Crystal & Space group & System & Functional & Remark & Result \\
\hline
NaPaF6 & P42/m & - & r2SCAN meta-GGA & - & heat of formation -3.85 eV per atom \\
La3Mg3Ni2Ag & P-62m & (11-21) surface, no spin & r2SCAN meta-GGA & - & surface energy per unit area 0.88 J m-2 \\
ordered Mg$_{0.8}$Zn$_{0.2}$O & I4/m, #87 & - & HSE06 hybrid DFT & - & computed minimum direct band gap 5.72 eV \\
Ca2ZnSi2O7 & P-421m & - & r2SCAN meta-GGA & - & shear modulus 40 GPa; E 105 GPa \\
LuSb2O4Cl & P4212, tetragonal & non-spin-polarized & r2SCAN meta-GGA & - & heat of formation -2.20 eV per atom \\
CsLi$_{2}$Pt$_{6}$ & P$\bar{6}$2m, #189 & (0001) facet & DFT (PBE) & - & work function φ 1.47 eV \\
NaBaAl$_{4}$O$_{6}$N & F$\bar{4}$3m, #216 & - & r2SCAN meta-GGA & - & average volume per atom 12.3 Å³ per atom \\
TaON & Pca21 & - & r2SCAN meta-GGA & - & total magnetic moment per atom 0.00 μB per atom \\
SnSe:Na (N_Na = 10^19 cm⁻³, T$_{growth}$ = 600 °C, anion share = 1) & - & - & VASP (PBEsol with hybrid band edges) & - & common logarithm of the number of holes per cubic centimeter 19.51; log₁₀ of the concentration of compensating charges in cm⁻³ 15.14; log10 of the solid solubility limit in atoms/cm³ 20.26; chemical-potential supersaturation -0.391 eV \\
CaAlB$_{3}$O$_{7}$ & Cmme, #67 & - & r2SCAN meta-GGA & - & heat of formation -2.96 eV per atom \\
Na$_{4}$ZnO$_{3}$ & C2/m, #12 & - & r2SCAN meta-GGA & - & mass density 3.06 g/cm³; E$_{hull}$ (compound itself excluded from the hull) 65 meV/atom; atomisation energy per atom 3.21 eV per atom \\
zircon-type NdPO$_{4}$ & - & - & DFT (PBEsol) & - & energy to promote an f electron to empty band states (Hubbard-I limit) 7.3 eV \\
CaDySi & Pnma, #62 & (001) facet & r2SCAN meta-GGA & - & work function φ 2.96 eV \\
Ba2SrPd2 & R-3 & - & r2SCAN meta-GGA & - & total magnetic moment per atom 0.00 μB per atom \\
LaBiO2Se & I4mm & - & r2SCAN+D4 & - & heat of formation -2.27 eV per atom \\
BP:Be (N_Be = 10^19 cm⁻³, T$_{growth}$ = 1100 °C, anion share = 0.4) & - & - & our DFT code (r2SCAN) & in holes, at the solubility limit & doping limit in cm⁻³ (log10) 19.28 \\